First-principles data

A neutral F interstitial in HgZn3Te4 (space group Pmm2) (32-atom cell, from the pure elements) was studied in DFT-HSE06 (remark: doubtful: it includes the strain energy of another functional's geometry), where its E_form equals -1.33 eV.
A neutral V_Hg center (next to 4 Te) in ordered HgS0.2Se0.2Te0.6 (space group #8) (30-atom supercell, elemental reference states) was studied in SevenNet-0+D3(BJ) (machine-learned potential), where its E_form equals 0.56 eV.
A neutral v_Ta center (next to 1 Ta, 3 Ti and 12 V) in V8Ta3Ti (space group #156) (36-atom supercell, elemental reference states) was studied in r2SCAN+rVV10, where its E_form equals 5.75 eV.
A neutral Mg interstitial in MgHgZnS3 (space group P3m1) (48-atom cell, from the pure elements) was studied in r2SCAN+D3(BJ), where its E_form equals 0.14 eV.